Simulation summary

[HSE06] Ga2TeS2 in Cc, F_S, site at 0.19 0.09 0.61, multiplicity 4, Wyckoff letter a: charge-state transition level (+/−) referenced to the VBM = 1.63 eV, charge-state transition level (+/−) under the CBM = 0.90 eV
[HSE06] diopside (CaMgSi2O6) in C2/c, N on O's site, site 8f at 0.15 0.02 0.0: charge-state transition level (0/−) referenced to the VBM = 2.10 eV, charge-state transition level (0/−) under the CBM = 4.91 eV
[DD-RSH-CAM] orthorhombic BiSbSe3, Sn_Bi (remark: further charges may be stable): charge-state transition level (+/−) referenced to the VBM = 0.47 eV, charge-state transition level (+/−) under the CBM = 0.80 eV
[HSE06] CdGaPS in R3m, V_P (remark: further charges may be stable): charge-state transition level (−/2−) referenced to the VBM = 1.99 eV, charge-state transition level (−/2−) under the CBM = 0.14 eV
[r2SCAN+rVV10 with HSE06 band edges] Mg3CdTe4 in P-4m2, Te_i: charge-state transition level (2+/+) referenced to the VBM = 0.21 eV, charge-state transition level (2+/+) under the CBM = 2.56 eV, charge-state transition level (+/0) referenced to the VBM = 0.36 eV, charge-state transition level (+/0) under the CBM = 2.41 eV
[HSE06] magnesium selenate (MgSeO4) in Pnma, Li_Mg: charge-state transition level (+/0) referenced to the VBM = 0.88 eV, charge-state transition level (+/0) under the CBM = 4.75 eV, charge-state transition level (0/−) referenced to the VBM = 0.93 eV, charge-state transition level (0/−) under the CBM = 4.69 eV
[HSE06] CaPbF6 in Fm-3m, Sb on Pb's site (remark: further charges may be stable): charge-state transition level (+/0) referenced to the VBM = 5.31 eV, charge-state transition level (+/0) under the CBM = 0.68 eV
[HSE06] GeSi2O6 in C2/c, Al on Ge's site (remark: further charges may be stable): charge-state transition level (0/−) referenced to the VBM = 1.39 eV, charge-state transition level (0/−) under the CBM = 5.24 eV